Simulation summary

[LDA] Ni7Sb in No. 225: density of states within about 0.2 eV of the Fermi energy = 1.438 states/eV per atom, spin polarisation near the Fermi level = -49.02 %, largest atomic spin magnetic moment = 0.472 μ_B
[PET-MAD-S 1.6 (machine-learned potential)] BePb3S4 in No. 123: lowest zone-center optical phonon frequency (negative if imaginary) = -363.0 cm-1
[r²SCAN] Co3FeIn4Ti8 in No. 1, at 12 GPa: a-axis length = 6.003 Å, b = 6.210 Å, cell parameter along the c axis = 7.423 Å, crystallographic density D_x = 7.304 g/cm3, mean NN distance = 2.406 Å, shortest bond length from In to its first coordination sphere = 2.628 Å
[rVV10] C17H10N5O8Te4 in P-1 (remark: without LO-TO splitting): top zone-centre optical mode = 3211 cm-1
[SOGGA] Cl3NaSn in No. 6 (remark: without LO-TO splitting): top zone-centre optical mode = 214 cm-1
[GW (G0W0 from r2SCAN)] Hg3MgS4 in No. 12, cell parameters taken from MgHg3Se4: calculated minimum direct band gap = 1.978 eV
[PBEsol] CdHg4Se5 in I-4, -3% biaxial strain in the (001) plane: volume = 28.3 Å³/atom
[HSE06] CdPb2SnTe4 in No. 160: volume = 32.2 Å³/atom
[LDA+U] MgNi2O4 in No. 88, NM calculation: density of states within about 0.4 eV of the Fermi energy = 0.656 states/eV per atom
[r²SCAN] Fe6GeIn in No. 123: density of states within about 0.2 eV of the Fermi energy = 0.474 states/eV per atom, spin polarisation near the Fermi level = -8.92 %, largest atomic spin magnetic moment = 2.735 μ_B
[sX-LDA] HfZrMoTiO8 in P222: net magnetic moment μ = 0.17 μ_B/atom
[PET-MAD-S 1.6 (machine-learned potential)] ZrSc3N4 in Pm-3m (remark: without LO-TO splitting): top zone-centre optical mode = 502 cm-1
[r2SCAN+SOC] AgSnBi in P4/nmm (remark: doubtful: it includes the strain energy of another functional's geometry): total energy with respect to the F-43m-ordered phase = -6.104 meV atom⁻¹
[HSE03] MgPd2Zr in No. 194: lowest zone-center optical phonon frequency (negative if imaginary) = 65.80 cm-1
[TASK] MoNb5 in No. 65, at 16 GPa: density of states within about 0.2 eV of the Fermi energy = 1.012 states/eV per atom
[LAK] MnO6SrW in No. 149: largest atomic spin magnetic moment = 2.896 μ_B
[vdW-DF3-opt1] Al5Ru2Ta in No. 139, at 6 GPa: density of states within about 0.2 eV of the Fermi energy = 0.629 states/eV per atom
[HSE06] Au2U in No. 191 (remark: not the ground state; doubtful: it relaxed to a cell whose proportions differ from the given one's by over 8%): E_f = -0.62 eV atom⁻¹
[r²SCAN] Ge4HfTi4Zr3 in No. 38, -3.6% equibiaxial strain in (010), other strain components zero: mean NN distance = 2.641 Å, shortest bond length from Hf to its first coordination sphere = 2.678 Å, longest Hf–X distance (X = first-shell neighbor) = 2.772 Å
[HSE06] Nb5Cd in Cmmm: calculated E_gap = 0.00 eV
[PBEsol] Sb2Ta3 in No. 166: density of states within about 0.2 eV of the Fermi energy = 0.601 states/eV per atom
[BEEF-vdW] Co4Ge4Ta3 in No. 71: density of states within about 0.4 eV of the Fermi energy = 0.636 states/eV per atom
[PBEsol] Ag3AlCo3 in No. 160: density of states within about 0.2 eV of the Fermi energy = 1.003 states/eV per atom, spin polarisation near the Fermi level = -55.92 %, largest atomic spin magnetic moment = 1.754 μ_B
[r²SCAN] FeMnSn in No. 62: a-axis length = 5.338 Å, b = 4.299 Å, cell parameter along the c axis = 8.412 Å, crystallographic density D_x = 7.895 g/cm3, mean NN distance = 2.684 Å